DFT results

B substituting for Si at the Σ3 (112)[1-10] symmetric tilt grain boundary in diamond-cubic Si, charge state -1, one solute atom per 1.45 nm² by r2SCAN (remark: not checked against measurements; no finite-size charge correction; its zero is rough, as the thin grains aren't like the bulk) → segregation energy at the most stable site, relative to a substitutional site in bulk Si (negative = favorable segregation) -0.26 eV
H_i near the a-HfO2/1L-WSe2 interface, z = 5.3 Å into a-HfO2 (z = 0 at interface 1), nearest bonded atoms 1 O at q = +1 and 3 Hf at q = -1 by TASK (remark: one site in one model; one charge is only metastable; the same calculation in HSE06 missed its lab check) → (0/-1) charge transition level above the VBM of monolayer WSe2 -0.54 eV
restructured, hydroxylated h-La2O3(0001) surface bearing OH, after OH-to-Br exchange at 10.0 sites per nm², removal of one surface atom as LaBr3(g), 1.20 nm² supercell by RPBE//r2SCAN+rVV10 (remark: not checked against measurements; a rebuilt layer, which a real surface needn't reach; an upper bound) → removal energy of the most easily removed site found, with surface species providing any ligands 3.74 eV
rhombohedral YOF in R-3m, Cd on Y's site by r2SCAN (remark: this charge state isn't settled) → distance between Cd and its nearest neighbor F in the +2 charge state 2.20 Å, off-center distance of the Cd dopant, charge state +2 0.52 Å
m-zirconia, F substituting for O adjacent to Ti substituting for Zr, charge 0, spin 1/2, on the O site with 3 Zr at a mean 2.09 Å, about C1 symmetry, nucleus: Ti with 6 O at 2.03 to 2.27 Å and 1 F at 2.14 Å, part of the defect and with the most spin by PBEsol on HSE06 geometries (remark: not checked against measurements) → C_Q(⁴⁷Ti) 42.9 MHz
Ir(hfac)(CO)2* → Ir(CF3C(O)CC(CF3)O)(CO)2* + H* on Ir(211) with 4.4 Al atoms nm⁻² preadsorbed, 1.82 nm² cell, hfac: hexafluoroacetylacetonate by harmonic transition-state theory on r2SCAN+rVV10//rev-vdW-DF2 (remark: the same calculation in rev-vdW-DF2 missed its lab check on clean surfaces' barriers; the barrier may be too high, as the path starts above the reactants' lowest state; may be too fast, as any rise to the separated fragments isn't counted) → log10 γ at 300 °C, γ = reaction probability per gas-surface collision 0.0
surface-hydroxylated m-HfO2(-111) (2.3 OH_t and 2.3 OH_br per nm²), surface O atom (bonded to H and Hf, and to Al of the adsorbate; 0.4 Å above the adsorbate-free surface's top heavy atom) beside intact adsorbed AlHMe2, at a coverage of 0.76/nm² by r2SCAN+rVV10 (remark: a bond of the surface opens) → bond length d(O-H) 0.96 Å, bond length d(O-Hf) 2.13 Å, surface–adsorbate O–Al bond length 1.86 Å
clean TiN(100) after replacing N with 3 F at 1.4 nm⁻², recoil ejection of F from the surface, momentum imparted along the outward normal to F lying 2.01 Å below the uppermost atom and held to the surface by 5 F-Ti bonds, 0.71 nm² surface cell at 0 K by r2SCAN (remark: not checked against measurements) → frozen-geometry removal energy E_rem of neutral F 5.84 eV
β-gallium oxide in C2/m, N substituting for O adjacent to a vacant O site, 3-fold Ga-coordinated O site (mean distance 1.91 Å) and 4-fold Ga-coordinated O site (mean distance 2.01 Å), total magnetic moment 0 μB for q = +1 and 1 μB for q = 0, metastable configuration for q = +1 by r2SCAN + one-dimensional multiphonon theory with HSE06 coupling (remark: one charge is never the lowest (negative U); one vibration describes it poorly; the host also self-traps holes; such values missed their lab check badly, and real capture can be far faster) → direct multiphonon hole capture cross-section at 300 K, charge state 0 3.8e-18 cm²
gas-phase ion-pair formation e⁻ + MnCp(CO)2(OH2) → Mn(CO)2(OH2)⁺ + Cp⁻ + e⁻ by r2SCAN-D4//ωB97X-D3(BJ) (remark: not checked against measurements) → thermodynamic threshold (T = 0 K) 8.43 eV
clean amorphous Al2O3, In atom (in C2H6In; bonded to 2 C, and to 2 O of the surface) of reacted InMe3 (split into C2H6In (on O) and CH3 (on Al)), at a coverage of 0.90/nm² by HSE06 ΔSCF on r2SCAN+rVV10 geometries (remark: its lab check passed, but had no case like this; one small patch, and a learned potential made the glass; its calibration, in a metal, may not carry over; other products may be lower) → In 3d5/2 binding energy (referenced to the vacuum level of the adsorbate-free surface, calibrated to one measured line) 450.46 eV
wurtzite beryllium oxide in P6_3mc, Sr substituting for Be by DD-RSH-CAM (remark: the carriers may be the host's own) → spectral width of the emission at T = 300 K (e⁻ capture, initial q = +1) 0.92 eV
Sc,Mo co-doped antipolar orthorhombic Pbca ZrO2 with 6.25% Sc and 3.12% Mo on the cation sites, stress-free, Zr29Sc2MoO64 SQS supercell, one configuration by HSE06 on r2SCAN+rVV10 geometries (remark: not checked against measurements) → ΔE_HOMO relative to the polar Pca2_1 phase, aligned at the anions -0.13 eV, conduction band edge relative to that of the polar Pca21 phase, with levels aligned at the anions -0.10 eV
amorphous In-Ga oxide (In:Ga = 2:1), Ga atom (bonded to 4 O at 1.83 to 1.95 Å), defect-free, quenched sample 7 by r2SCAN with semicore states (remark: such values missed their lab check; a learned potential made the glass) → ⁷¹Ga quadrupolar coupling constant C_Q 30.2 MHz
gaseous AsCl2(NiPr2), name: dichloro(diisopropylamino)arsine by ωB97M-V//ωB97X-D3(BJ) (remark: not checked against measurements; the ion is at best metastable) → AIE 8.00 eV
MgO in Fm-3m, B on Mg's site next to Ti on Mg's site, in its lowest form at each charge by HSE06 (remark: not checked against measurements) → triple donor level (+3/+2) above E_v 3.03 eV
cubic boron nitride, vanadium substituting for B, charge 0, spin 1, about Td symmetry, nucleus: V with 4 N at 1.83 Å, part of the defect and with the most spin by HSE06 → Voronoi spin population of the atom 1.794 electrons, s-projected spin magnetization within the atom's PAW sphere 0.014 electrons, p-orbital spin population in the atom's PAW sphere 0.007 electrons, d contribution to the site's PAW-sphere spin magnetisation 1.815 electrons
MoSi2 in I4/mmm, cleavage through a sheet of V on Mo sites in the (001) plane, C11b structure, 2.44 V per nm² or 1 per 4 primitive cells of the plane, neutral cell, cut between atomic planes 1.33 Å apart, with Si outermost on both sides by r2SCAN → largest site magnetic moment with the two halves pulled rigidly apart by 2.2 Å 0.76 μ_B, largest local moment μ_max in the unrelaxed, widely separated halves 0.84 μ_B
AlN(10-10) fully covered with Al–NH2 and N–H groups (one adsorbate per top-layer Al or N), band of the Al-N stretch of NH2 bonded to Al (one mode per cell), 0.9 nm² surface cell by rev-vdW-DF2 → bond length averaged over the stretching bonds 1.844 Å
wurtzite ZnO in P63mc, S on O's site next to a vacancy of O, charge +1, spin 1/2, about Cs symmetry, nucleus: S with 4 Zn at 2.24 to 2.30 Å, part of the defect, 2.24 Å from the atom with the most spin by PBEsol on HSE06 geometries (remark: this charge is never the stable one; the isotropic part lacks core polarization) → A_iso(³³S) 15.2 MHz, ³³S anisotropic hf interaction constant b (A_parallel = a_iso + 2b) 4.58 MHz
the reaction SiH4* → SiH3* + H* on Mo(321) precovered with 7.2 Cl per nm², 1.11 nm² cell by rev-vdW-DF2 (remark: this method missed its lab check on clean surfaces' barriers; the clean surface's value is doubtful) → change in apparent activation energy relative to the clean surface, both measured from the gas phase 1.27 eV
amorphous mixed oxide of indium, gallium and zinc in the atomic proportions 1:4:1, In atom (with a share of the trapped electrons; neighbours O at 2.08, 2.12, 2.18, 2.54 and 2.60 Å; nearest metal Ga at 3.01 Å; 1.94 Å from the defect) at an O vacancy (charge 0; the missing O was bonded to 1 In and 2 Ga; nearest metals Ga at 1.3 Å, In at 1.9 Å, Ga at 2.0 Å, Zn at 3.3 Å and Ga at 3.4 Å) by r2SCAN ΔSCF (remark: not checked against measurements; a learned potential made the glass) → In 3d XPS binding energy shift vs. the mean over In atoms in the defect-free film -0.16 eV
clean Rh(111) surface, C atom (in C3NiO3; bonded to O and Ni, and to Rh of the surface; one of 2 alike) of the adsorbed product of the step Ni(CO)4 → Ni(CO)3* + CO*, at a coverage of 1.01/nm² by r2SCAN+rVV10 (remark: the product may have lower forms) → bond length d(C-O) 1.17 Å, bond length d(C-Ni) 1.95 Å, d(C–Rh_surf) 1.93 Å, z coordinate relative to the highest non-hydrogen atom of the slab without adsorbate 2.1 Å
Mg_4 on clean C54 TiSi2(001), most stable structure located, not reacted with the substrate by PBEsol (remark: the same calculation in r2SCAN+rVV10 missed its lab check; rests on an intact structure that is metastable against reacting with the surface; the thin slab distorts; the surface is metastable, as it has a lower form) → energy per atom to break the cluster up completely into isolated adatoms on the surface 0.45 eV, reaction energy for cluster(N) → cluster(N−1) + isolated adatom, all adsorbed 0.57 eV, formation energy per atom relative to the bulk metal 0.09 eV, binding energy per atom relative to free atoms (positive = bound) 1.63 eV, energy required to break up into separate 2- and 2-atom clusters on the surface 0.85 eV